DFT results

crystal; symmetry; system; functional; remark; result
Pd2BiSbAs2; P21; -; WC; doubtful: it includes the strain energy of another functional's geometry; E_f -0.30 eV atom⁻¹
Ba2ZnUO6; Fm-3m; -; MACE-MPA-0 (machine-learned potential); -; volume per atom 15.4 Å^3/atom
TiPt₄Cu; No. 216; -; GGA-PBEsol; -; "polycrystalline transverse sound velocity 2.376 km s⁻¹; elastic Debye temperature θ_D 314.8 K"
ScAuAg; No. 123; -; r²SCAN; -; "lattice parameter along the a axis 3.543 Å; unit-cell edge length c 8.815 Å; theoretical density 10.50 g/cc; mean NN distance 2.898 Å"
C₄H₁₀Se; No. 1; under biaxial strain of +1.5% in the (010) plane; r²SCAN+D3(BJ); doubtful; effective mass of electrons 1.07 m_e
Ti₂Ag₃; No. 139; -; r²SCAN; -; E_f 0.08 eV atom⁻¹
Y3ScGeBiSe2; Pm; -; DFT-LDA; doubtful: it includes the strain energy of another functional's geometry; E_f -1.38 eV atom⁻¹
Ba₂OSe; No. 129; -; BEEF-vdW; -; computed direct gap E_g,dir 2.296 eV
BaHgAsF; No. 129; -; MS0; -; E_f -1.84 eV atom⁻¹
SrCrO2; P4/mmm; -; r²SCAN; -; maximum local spin moment 3.365 Bohr magnetons
IrNi2Cu2; Imm2; -; vdW-DF2; -; "near-Fermi-level density of states (DOS, window half-width ≈ 0.2 eV) 1.363 states/eV per atom; maximum local spin moment 0.001 Bohr magnetons"
V₄TiC₅; No. 166; under biaxial strain of +2% in the (0001) plane; r²SCAN+D3(BJ); -; volume per atom 9.3 Å^3/atom
SrLaVO4; Fmm2; -; SevenNet-0 (machine-learned potential); -; total energy with respect to the Cmmm structure -7.25 meV atom⁻¹
BaRuN₃; No. 12; -; GGA-PBEsol; -; computed energy gap 0.00 eV
BaRh₃Zn₂; No. 191; under biaxial strain of -1.2% in the (0001) plane; PBEsol+DMFT; -; computed energy gap 0.00 eV
tristrontium aluminate; No. 167; -; GGA-PBEsol; -; bulk elastic modulus 74 GPa
VNiAs; No. 62; -; r²SCAN; -; "lattice parameter along the a axis 6.162 Å; b-axis length 3.523 Å; unit-cell edge length c 7.096 Å; theoretical density 7.956 g/cc; mean NN distance 2.361 Å; shortest As–X distance (X in the first shell) 2.278 Å"
Fe₃CoSi₄; No. 146; under biaxial strain of +1.2% in the (0001) plane; GGA-PBEsol; -; net magnetization 0.27 μB per atom
Ca₂CuF₈; No. 12; under biaxial strain of +3% in the (010) plane; LC-ωPBE; -; net magnetization 0.09 μB per atom
C₈H₁₈N₂Te₄; No. 12; under biaxial strain of +1.5% in the (100) plane; r²SCAN+D3(BJ); -; volume per atom 14.0 Å^3/atom
CoNiP; P4/nmm; -; WC; -; volume per atom 10.7 Å^3/atom
ordered Mg₀.₅Cd₀.₅PbO₂; No. 25; -; SevenNet-0+D3(BJ) (machine-learned potential); doubtful: it relaxed to a cell whose proportions differ from the given one's by over 8%; frequency of the lowest Γ-point optical mode (negative values denote imaginary frequencies) 53.41 1/cm
InAl5P2As4; P3m1; at 0.5 GPa; DFT-LDA; -; effective mass of electrons 0.34 m_e
Y₃Ru₂In; No. 123; -; HSE12s+SOC; -; volume per atom 21.8 Å^3/atom